DFT results

tetragonal VCo3Ni4 (I4/mmm) by MACE-MPA-0 (machine-learned potential) (remark: without LO-TO splitting) → top optical phonon 260 cm⁻¹
CaZnAsCl (R-3m), sheet, 1 layer by rVV10 → electron affinity 4.19 eV
Mg2YAu2 (I4/mmm), Ag substituting for Au, 1 in 10 by DFT (r2SCAN) → substitution energy 1.15 eV
trigonal In5GaSe6 (P3m1), Si_In defect (site 2 of 5), sublattice concentration 1/20 by DFT-LDA (remark: doubtful: it includes the strain energy of another functional's geometry) → substitution energy 1.52 eV